HSE06 on r²SCAN+rVV10 geometries run on polar orthorhombic (Pca21) Hf0.5Zr0.5O2, (001) film at -2% biaxial strain, one quasi-random Hf16Zr16O64 cell, uniform polarization reversal with oxygen crossing the cation planes, through Pbcm (remark: not checked against measurements) finished: ferroelectric switching energy barrier = 170.1 meV per formula unit
HSE06 on r²SCAN+rVV10 geometries run on wurtzite-type GaN with calcium substituted on 4.17% and hafnium on 4.17% of the cation sites, 0 GPa, one Ga₄₄Ca₂Hf₂N₄₈ quasirandom supercell, lowest of the unconstrained ferroelectric switching paths found, 48 formula units (remark: not checked against measurements) finished: ferroelectric switching energy barrier = 98.9 meV per formula unit
r2SCAN run on Gd-doped wurtzite AlN with Gd on 8.33% of cation sites, (0001) film biaxially strained by -2%, one Al₄₄Gd₄N₄₈ SQS, P reversal in 48 f.u., lowest path found, path unconstrained (remark: not checked against measurements) finished: ferroelectric switching energy barrier = 68.1 meV per formula unit
r2SCAN run on polar orthorhombic (Pca21) ZrO2 with Bi on 6.25% of the cation sites and compensating vacancies on 1.56% of the O sites, stress-free, one quasi-random Zr30Bi2O63 cell, lowest unconstrained path found for polarization reversal in 32 formula units (remark: not checked against measurements) finished: ferroelectric switching energy barrier = 34.0 meV per formula unit